RPBE at r2SCAN's lattice run on 4H-CSi in P63mc, C on the Si site complexed with a native C interstitial (C_Si–C_i), 4H polytype, charge +2, Cs symmetry, local vibrational mode: the 2nd highest of 5 finished: wave number within the harmonic approximation = 1171 1/cm